Computed values

Task: estimate the r²SCAN+SOC result for the (001) facet of Au1 Zr8 in I4/mmm, no. 139 (8.4 Å thick film) (remark: doubtful: it includes the strain energy of another functional's geometry).
Answer: surface energy 1.5 J/m2

Task: estimate the BEEF-vdW result for the (110) facet of Pd5 Sc4 Y1 in P4/mmm, no. 123 (9.4 Å thick film) (remark: doubtful: it includes the strain energy of another functional's geometry).
Answer: surface energy 1.1 J/m2